First-principles data

* calcium magnesium orthosilicate olivine: HSE06 computed band gap 6.53 eV
* Bi1 Nd3 O6 in Ia3̄: HSE06 (remark: 4f levels left out) computed band gap 3.52 eV
* Nb1 O4 Tl3 in P6₃: r2SCANh computed band gap 3.72 eV
* PrPd3O4 in Pm-3n: HSE06 (remark: 4f levels left out) computed band gap 0.00 eV